Calculated properties

Formula & Symmetry & System & Theory & Remark & VBM depth below vacuum [eV] \\
\hline
MoW$_2$Se$_3$Te$_3$ & - & 2D slab & PW91 & doubtful & 5.43 \\
HfGeO4 & Cmmm & (100) surface, 12.9 Å film & PBE0@PBE & - & 9.57 \\